DFT results

r²SCAN gives a Ga atom (bonded to 4 O; 3.51 Å from the defect) at interstitial H (charge -1; as H on metal; nearest metals In at 1.7 Å, Ga at 2.9 Å, In at 2.9 Å, Ga at 3.4 Å and Ga at 3.5 Å) in low-density a-InGaZnO4 (ρ = 5.53 g/cm³) (remark: such values missed their lab check; a learned potential made the glass; usually not the lowest form at this charge; includes a lasting rearrangement of the glass) a gallium-71 quadrupolar coupling C_Q of 18.2 MHz and an electric-field-gradient (EFG) asymmetry η of 0.66.

r²SCAN predicts that a Ga atom (with a share of the trapped electrons; neighbours O at 1.89, 1.94 and 1.95 Å; nearest metal Ga at 2.49 Å; 1.63 Å from the defect) at an O vacancy holding one H (charge -1; as H on metal; the missing O was bonded to 3 Ga; nearest metals Ga at 1.6 Å, Ga at 1.6 Å, Ga at 2.1 Å, Ga at 3.3 Å and Ga at 3.4 Å) in amorphous Ga2O3 (remark: such values missed their lab check; a learned potential made the glass; metals trap two of the electrons, and in HSE06 such forms are almost never as stable as charge +1) has a gallium-71 quadrupolar coupling C_Q of -29.0 MHz and an electric-field-gradient (EFG) asymmetry η of 0.17.